Calculated properties

## HfPd6Sb in P4/mmm
r²SCAN results
color coordinate L*: 79
color coordinate a*: 0.00
b* value: -3
metric chroma C*_ab: 3